Simulation summary

[HSE06 (partly with r2SCAN force constants) + T-matrix and Boltzmann transport] Si-I, Li at a substitutional site, q = -1, S = 2/2, without phonon–carrier scattering, n_def = 1×10²⁰ cm⁻³ (remark: the same calculation in r2SCAN missed its lab check on dopants that give free carriers; leaves out scattering by the defect's spin or reorientation; rough, as its electronic state depends on the k-points; rough, as an atom is too loosely held to be harmonic): mean phonon-defect scattering rate from the force-constant change alone (1 THz) = 11 ns⁻¹, mean phonon-defect scattering rate from the force-constant change alone (1.5 THz) = 7.3 ns⁻¹, mean phonon-defect scattering rate from the force-constant change alone (2 THz) = 40 ns⁻¹, mean phonon-defect scattering rate from the force-constant change alone (3 THz) = 280 ns⁻¹, mean phonon-defect scattering rate from the force-constant change alone (4 THz) = 150 ns⁻¹, mean phonon-defect scattering rate from the force-constant change alone (6 THz) = 180 ns⁻¹
[r²SCAN] In2O3 with an amorphous structure, O atom (bonded to 4 In; 2.93 Å from the defect) at interstitial H (charge -1; as H on metal; nearest metals In at 2.0 Å, In at 2.0 Å, In at 2.6 Å, In at 2.8 Å and In at 3.4 Å) (remark: not checked against measurements; a learned potential made the glass; usually not the lowest form at this charge; without the cell's charged background, about 0.2 eV higher per unit of positive charge; with the core hole its sign may differ): initial-state O 1s binding-energy shift (relative to its element's mean in the defect-free film) = -0.18 eV, initial-state O 1s binding-energy shift (relative to the same atom without the defect) = 0.03 eV